First-principles data

When rhombohedral YNi$_4$GaAl$_2$ [R$\bar{3}$m] is calculated with r2SCAN+rVV10, the heat of formation is -0.51 eV atom⁻¹.